Y10Ge6C (space group P-31m) by r2SCAN => E_form -0.93 eV per atom
ScMgB (space group P-3m1) by r2SCAN => E_form -0.45 eV per atom
CaMgAl (space group P-62m) by r2SCAN => E_form -0.17 eV per atom
tungsten(VI) oxide (space group Cmcm) by r2SCAN+D4 => E_form -2.26 eV per atom; vs experimental value: WO3 (P21/c): formation enthalpy = -201.45 kcal/mol, or -2.1839 eV/atom (298 K, yellow form)
Sn2OF2 (space group C2/m) by rev-vdW-DF2 => E_form -1.99 eV per atom
LiZnF3 (space group R3c) by r2SCAN => E_form -2.82 eV per atom
Th3CSb (space group Cmcm) by r2SCAN => E_form -0.65 eV per atom
YZn2Al6P8 (space group P3m1) by r2SCAN => E_form -0.73 eV per atom
V2OBr4 (space group C2/m) by r2SCAN+rVV10 => E_form -1.39 eV per atom
K2TlInTe4 (space group I-42m) by PBEsol => E_form -0.59 eV per atom
AgCd2AlTe4 (space group I-42m) by r2SCAN+rVV10 => E_form -0.46 eV per atom
B1 hafnium carbide by r2SCAN => E_form -1.10 eV per atom; vs experimental value: formation enthalpy = -54.2 kcal/mol (298 K)
MgMnBr4 (space group R-3m) by r2SCAN+U+rVV10 => E_form -1.48 eV per atom
Mg2AsI (space group P6_3mc) by r2SCAN => E_form -0.93 eV per atom
NaLaCdO3 (space group Imm2) by r2SCAN => E_form -2.32 eV per atom
Na2Ba (space group P6_222) by r2SCAN => E_form 0.06 eV per atom